{"formula": "the reaction MoO2F2* → MoOF2* + O* on Mo(111)", "xc": "optB88-vdW//rev-vdW-DF2", "remark": "the same calculation in rev-vdW-DF2 missed its lab check", "forward barrier Ea,fwd, referenced to the adsorbed reactant [eV]": 0.69, "Ea,app (from the gas-phase reactant) [eV]": -4.77}
{"formula": "HfAl", "sg": "#63", "case": "vacant Hf site", "xc": "DFT (r2SCAN)", "remark": "not checked against measurements; uses lower magnetic states in which it wasn't relaxed", "migration volume along c [Å³]": 2.0, "effective attempt frequency from the Vineyard formula, c direction [THz]": 7.4, "magnitude of the imaginary frequency at the saddle point along c [THz]": 1.7}
{"formula": "SiHMe3 adsorbed on Si(111), with one H on each top Si atom", "case": "molecular adsorption, coverage 0.87 nm⁻²", "xc": "rev-vdW-DF2//r2SCAN+rVV10", "remark": "not checked against measurements", "adsorption energy, defined as E(adsorbate/surface) − E(surface) − E(free adsorbate) [eV]": -0.27}
{"formula": "hexagonal La2O3", "sg": "P-3m1", "case": "interstitial Na", "xc": "DFT (r2SCAN)", "remark": "a lower state may be missing", "N_unpaired (q = +1)": 0.0, "N_unpaired (q = 0)": 1}
{"formula": "SiH3SiH adspecies on the Si termination of Mo3Si(110)", "xc": "r2SCAN+rVV10//rev-vdW-DF2", "remark": "the same calculation in rev-vdW-DF2 missed its lab check; an adsorbate has partly split", "formation energy ΔEf with respect to gaseous SiH4 and H2 [eV]": -1.81}
{"formula": "solid W(C3H6N2)(CO)5 (C3H6N2 has SMILES [C-]1=[NH+]CCN1)", "case": "P-1 molecular crystal with 2 formula units in the primitive unit cell", "xc": "r2SCAN+rVV10//rev-vdW-DF2", "remark": "the same calculation in rev-vdW-DF2 missed its lab check on differences between like compounds; melting and decomposition are ignored; a very soft mode may overstate the entropy and pressure", "common logarithm of the equilibrium vapor pressure in Pa at 25 °C": -4.6, "common logarithm of the equilibrium vapor pressure in Pa at 75 °C": -1.4, "common logarithm of the equilibrium vapor pressure in Pa at 125 °C": 0.9, "common logarithm of the equilibrium vapor pressure in Pa at 175 °C": 2.7, "sublimation temperature at 1 Torr vapor pressure [K]": 431}
{"formula": "the aqueous cleavage of the Si-N bond of Si(OH)3-NH2 (a cluster model of silicon nitride) by water (helped by H2PO4⁻)", "case": "3 further explicit waters, etchant at 1 mol/L, an alternative to the lowest path found, associative path", "xc": "PBE0-D3(BJ)/SMD//B3LYP-D4", "remark": "this method missed its lab check; ωB97M-V's Si-N barriers are far below those from measured etch rates", "effective activation Gibbs energy at 25 °C (maximum rise above the lowest preceding minimum, reactants included) [kJ mol⁻¹]": 55.7}
{"formula": "L12 TiIr3", "sg": "Pm-3m", "case": "r2SCAN structure", "xc": "LAK", "ballistic-limit conductance per cross-sectional area, current crossing the (001) plane [×10¹⁵ S/m²]": 0.916, "ballistic-limit conductance per cross-sectional area, current crossing the (110) plane [×10¹⁵ S/m²]": 0.870, "ballistic-limit conductance per cross-sectional area, current crossing the (111) plane [×10¹⁵ S/m²]": 0.886}
{"formula": "a-SiO2 with OH:Si = 1:6 (Si36O75H6 cell)", "case": "one He atom, bottleneck geometry for a single cell: centre to nearest atom of the empty glass 2.19 Å, ring composition 7 Si and 7 O, shortest guest–glass separation He···O 2.42 Å", "xc": "PBE0-D3(BJ) on r2SCAN+rVV10 geometries", "remark": "not checked against measurements; the glass is a bond-switching model", "permeation activation energy EP (maximum along the most favorable pathway through the glass, measured from the free gas) [eV]": 0.16, "diffusion activation energy ED (maximum along the most favourable pathway through the glass, measured from the most stable site) [eV]": 0.22}
{"formula": "non-crystalline In–Ga–Zn oxide with [In]:[Ga]:[Zn] = 1:1:2", "case": "36 Zn atoms, defect-free, melt-quenched sample 6", "xc": "DFT (r2SCAN)", "remark": "not checked against measurements; a learned potential made the glass", "initial-state Zn 1s core-level shift (CLS) from the mean binding energy of all Zn sites, averaged over the 29 with 4 O nearest neighbours [eV]": 0.04, "initial-state Zn 1s core-level shift (CLS) from the mean binding energy of all Zn sites, averaged over the 7 with 5 O nearest neighbours [eV]": -0.16}
{"formula": "gas-phase reaction Sr(MeCp)2 → Sr(MeCp) + MeCp", "xc": "PBE0-D3(BJ)", "remark": "not checked against measurements", "bond dissociation enthalpy at 298 K [kJ mol⁻¹]": 348.0, "reaction entropy change at 298 K, 1 bar [J/(mol K)]": 189}
{"formula": "tetragonal (P42/nmc) Hf0.5Zr0.5O2 with Ca on 3.12% of the cation sites and compensating vacancies on 1.56% of the O sites", "case": "clamped to the polar phase's (111) plane at +2% biaxial strain, in its own lowest orientation, one quasi-random Zr16Hf15CaO63 cell", "xc": "r2SCAN+rVV10", "remark": "the tetragonal cell is distorted, and is tetragonal only on average", "effective coordination number (ECN) of Ca": 6.6, "average bond length lav of Ca [angstrom]": 2.329, "effective coordination number (ECN) of Hf": 6.4, "average bond length lav of Hf [angstrom]": 2.125, "effective coordination number (ECN) of Zr": 6.4, "average bond length lav of Zr [angstrom]": 2.147}
{"formula": "a-HfO2 with a surface OH coverage of 6.7 per nm²", "case": "reaction FC6H4NH2 → FC6H4NH2* (which only swaps a proton with the surface), supercell area 1.19 nm², p_gas = 10 Pa", "xc": "transition-state theory on r2SCAN+rVV10", "remark": "this method missed its lab check on sticking probabilities; a lower path may exist; one patch of a glass that a learned potential made; other bonds change too; the saddle may be that of another motion; the step only swaps a proton, and leaves the molecule whole", "log10(k_rev/s⁻¹) at 250 °C": 2.2}
{"formula": "BH2OC(CH3)(CHC(CH3)(O)) on Ru(10-15)", "xc": "rev-vdW-DF2", "remark": "this method missed its lab check on binding energies", "Gibbs adsorption energy within the harmonic approximation at 200 °C and 10 Pa [eV]": -1.76, "Gibbs adsorption energy within the harmonic approximation at 300 °C and 10 Pa [eV]": -1.45, "Gibbs adsorption energy within the harmonic approximation at 400 °C and 10 Pa [eV]": -1.14}
{"formula": "the reaction RhF4* → RhF3* + F* on Si-terminated MnP-type RhSi(011) (axes b < a < c)", "xc": "rev-vdW-DF2", "remark": "this method missed its lab check; the saddle is mainly another motion than the bond's breaking; further bonds break past the saddle", "forward barrier Ea,fwd, referenced to the adsorbed reactant [eV]": 0.04}
{"formula": "interstitial H near the interface of amorphous Al2O3 on β-Ga2O3(-201)", "case": "0.0 Å into the β-Ga2O3 from interface 2, bonded to 1 O at charge +1, bonded to 1 Ga at charge -1", "xc": "DFT (r2SCAN)", "remark": "one site in one model; one charge is only metastable; its depth differs with its charge; the same calculation in HSE06 missed its lab check", "(+1/-1) defect level above EV of β-Ga2O3 [eV]": 3.10}
{"formula": "Pt", "sg": "Fm-3m", "case": "free-standing 0.63 nm diameter [100] nanowire, 8 atoms per repeat, 300 K, current along the wire", "xc": "PBEsol + non-self-consistent spin-orbit coupling", "remark": "not checked against measurements", "ballistic conductance Gb [G₀]": 4.04, "conductance per unit cross-section in the ballistic limit [×10¹⁵ S/m²]": 1.02, "(G_bal/A)/(G_bal/A)_bulk": 0.580, "electrical conductivity normalized to the bulk value for the same constant relaxation time": 0.235}
{"formula": "amorphous WO3 with 4.1 OH per nm² (a model of tungsten's native oxide)", "case": "reaction O-H* + Hf(MeCp)2Me(OMe) → O-Hf(MeCp)2(OMe)* + CH4 (Hf(MeCp)2Me(OMe) = methoxo(methyl)bis(methylcyclopentadienyl)hafnium), 1.46 nm² cell, gas at 10 Pa", "xc": "transition-state theory on HSE06-D3(BJ)//r2SCAN+rVV10", "remark": "r2SCAN+rVV10 missed its lab check on sticking probabilities; an approximate top, which may be no true saddle; one patch of a glass that a learned potential made", "log₁₀ of the net reaction rate per surface site (s⁻¹) at 150 °C, side reactions ignored": 4.1, "log₁₀ of the net reaction rate per surface site (s⁻¹) at 250 °C, side reactions ignored": 4.1, "log₁₀ of the net reaction rate per surface site (s⁻¹) at 350 °C, side reactions ignored": 4.0, "log₁₀ of the net reaction rate per surface site (s⁻¹) at 450 °C, side reactions ignored": 3.9}
{"formula": "amorphous InGaZnO4", "case": "Ga atom (with a share of the trapped electrons; neighbours O at 1.92, 1.93 and 1.96 Å; nearest metal Zn at 2.49 Å; 1.6 Å from the defect) at an O vacancy holding one H (charge -1; as H on metal; the missing O was bonded to 2 Ga and 1 Zn; nearest metals Ga at 1.6 Å, Zn at 1.6 Å, Ga at 1.9 Å, Zn at 3.6 Å and Ga at 3.8 Å)", "xc": "LAK ΔSCF on r2SCAN geometries", "remark": "not checked against measurements; a learned potential made the glass; metals trap two of the electrons, and in HSE06 such forms are almost never as stable as charge +1; includes a lasting rearrangement of the glass; without the cell's charged background, about 0.2 eV higher per unit of positive charge", "XPS chemical shift ΔEb of the Ga 2p level relative to its mean in the defect-free film [eV]": -0.47}
{"formula": "dried amorphous SiO2, with strained, exposed Si and 1.4 free OH per nm²", "case": "B atom (in BF2; bonded to 2 F, and to O of the surface) of reacted BF3 (split into BF2 (on O) and F (on Si)), coverage 0.69 per nm²", "xc": "PBEsol ΔSCF on r2SCAN+rVV10 geometries", "remark": "its lab check passed, but had no case like this; one small patch, and a learned potential made the glass; the surface is metastable, as it has a lower form; other products may be lower", "EB(B 1s) (adsorbate-free surface E_vac = 0, calibrated to one experimental line) [eV]": 200.77}
{"formula": "hydrolytic Si–N scission mediated by aqueous HF in a Si(NH2)2(OH)-NHSiH3 cluster representing silicon nitride", "case": "3 additional explicit H₂O, etchant at 1 mol L⁻¹, associative reaction path", "xc": "r2SCAN-D4/SMD//B3LYP-D4", "remark": "this method missed its lab check", "Gibbs free energy of association of the separated reactants into the reactant complex at 25 °C [kJ mol⁻¹]": -9.7, "first transition-state free energy referenced to the reactants at infinite separation (silicon–oxygen bond formation, 25 °C) [kJ mol⁻¹]": 12.6, "G_rel of the 1st intermediate (adduct, T = 25 °C, referenced to separated reactants) [kJ mol⁻¹]": -7.3, "ΔG of the second intermediate vs. separated reactants (adduct, 25 °C) [kJ mol⁻¹]": -13.7, "free energy of the third transition state (2 hydrogen transfers) relative to the isolated reactants at 25 °C [kJ mol⁻¹]": 1.7, "G(INT3, adduct) − G(separated reactants) at 25 °C [kJ mol⁻¹]": -38.1}
{"formula": "dissociative electron ionisation of isolated Ir(CO)(PH3) (products: Ir(PH3), CO⁺, 2 e⁻)", "xc": "ωB97M-V//ωB97X-D3(BJ)", "remark": "not checked against measurements", "reaction threshold energy from thermochemistry at 0 K [eV]": 16.52}
{"formula": "non-crystalline In–Ga–Zn oxide with [In]:[Ga]:[Zn] = 5:1:3", "case": "Ga atom (bonded to 4 O; 2.59 Å from the defect) at interstitial H (charge -1; as a hydroxyl; nearest metals Ga at 2.4 Å, Ga at 2.6 Å, Zn at 2.6 Å, In at 2.7 Å and In at 2.8 Å)", "xc": "DFT (r2SCAN)", "remark": "not checked against measurements; a learned potential made the glass; it may ionize in a larger cell; metals trap two of the electrons, and in HSE06 such forms are almost never as stable as charge +1; includes a lasting rearrangement of the glass; without the cell's charged background, about 0.2 eV higher per unit of positive charge; with the core hole its sign may differ", "initial-state Ga 1s binding energy relative to the average for gallium in the defect-free film [eV]": 0.44, "Ga 1s binding energy shift in the initial-state approximation, relative to the same atom without the defect [eV]": 0.43}
{"formula": "gaseous Au(PH3)", "case": "name: (phosphine)gold", "xc": "ωB97M-V//ωB97X-D3(BJ)", "remark": "not checked against measurements; unsure, as CCSD(T) disagrees", "vertical detachment energy of the anion [eV]": 1.94}
{"formula": "hydroxylated wurtzite ZnO(0001) (5.6 bridging OH/nm²)", "case": "band of the antisymmetric Mo-O stretch of O bonded to Mo and Zn (one mode per cell) at the reacting site after the step O-H* + MoO2Cl2 → O-MoO2Cl* + HCl, 1.1 nm² supercell", "xc": "r2SCAN+rVV10", "remark": "such values missed their lab check in r2SCAN+rVV10; the slab has an unscreened polarization field; the product may have lower forms", "ω_harm [1/cm]": 821, "harmonic frequency with H replaced by D [1/cm]": 823}
{"formula": "non-crystalline In–Ga–Zn oxide with [In]:[Ga]:[Zn] = 3:1:1", "case": "O atom (bonded to 3 In; to 3 In and 1 Ga without the defect; 3.03 Å from the defect) at an O vacancy (charge +2; the missing O was bonded to 3 In; nearest metals In at 2.6 Å, In at 2.6 Å, In at 2.7 Å, In at 3.1 Å and In at 3.5 Å)", "xc": "DFT (r2SCAN)", "remark": "not checked against measurements; a learned potential made the glass; without the cell's charged background, about 0.2 eV higher per unit of positive charge; with the core hole its sign may differ", "initial-state O 1s binding energy relative to the average for oxygen in the defect-free film [eV]": 0.47, "O 1s binding energy shift in the initial-state approximation, relative to the same atom without the defect [eV]": 0.24}
{"formula": "amorphous In-Ga-Zn oxide (In:Ga:Zn = 1:3:6)", "case": "Ga atom (bonded to 4 O; 3.14 Å from the defect) at interstitial H (charge -1; as a hydroxyl; nearest metals Ga at 2.4 Å, Zn at 2.6 Å, In at 2.7 Å, In at 2.7 Å and Zn at 3.0 Å)", "xc": "DFT (r2SCAN)", "remark": "not checked against measurements; a learned potential made the glass; metals trap two of the electrons, and in HSE06 such forms are almost never as stable as charge +1; without the cell's charged background, about 0.2 eV higher per unit of positive charge; with the core hole its sign may differ", "initial-state Ga 1s binding energy relative to the average for gallium in the defect-free film [eV]": 0.50, "Ga 1s binding energy shift in the initial-state approximation, relative to the same atom without the defect [eV]": 0.22}
{"formula": "gas-phase reaction SiH3(NEt2) → SiH(NEt2) + H2", "xc": "r2SCAN-D4//PBE0-D3(BJ)", "remark": "the same calculation in ωB97M-V missed its lab check", "ΔH‡_298K for a single step [kJ mol⁻¹]": 233.5}
{"formula": "wurtzite-structure Al0.75Sc0.25N with 8.33% of its cation sites occupied by Lu", "case": "fully relaxed, single Al32Sc12Lu4N48 SQS", "xc": "hybrid DFT (HSE06)", "remark": "the same calculation in r2SCAN+rVV10 missed its lab check", "electromechanical coupling coefficient k_t² [%]": 18.9}
{"formula": "hydrogenated amorphous silicon carbonitride (SiCN:H) with 21% H (modelled as Si46N32C26H28)", "case": "reaction Si-N + NH3 → Si-NH2 + H-N of one molecule with one Si-N bond, at one 1.81 Å bond picked as typical, with the attacked Si bonded to 3 N and 1 C, and the leaving N to 3 Si at angles of 113° and 121° to the bond", "xc": "rev-vdW-DF2 on r2SCAN+rVV10 geometries", "remark": "not checked against measurements; the glass is a bond-switching model; this glass's gap and easiest reactions may be those of defects", "E(pre-reaction complex) − E(empty glass) − E(free molecule) [eV]": 0.40}
{"formula": "anosovite-type Ta3N5", "case": "C at the Ta position, Wyckoff position 8f, coordinated by 6 N at 2.09 Å on average", "xc": "hybrid DFT (HSE06)", "distance between C and its nearest neighbor N in the +3 charge state [angstrom]": 1.45, "off-centre displacement of the C atom at charge +3 [angstrom]": 0.73, "distance between C and its nearest neighbor N in the -1 charge state [angstrom]": 1.37, "off-centre displacement of the C atom at charge -1 [angstrom]": 1.10}
{"formula": "rhombohedral BaTiO3", "sg": "R3m", "case": "B on Ba's site", "xc": "DFT (r2SCAN)", "remark": "this charge state isn't settled", "distance between B and its nearest neighbor O in the 0 charge state [angstrom]": 1.39, "off-centre displacement of the B atom at charge 0 [angstrom]": 1.72}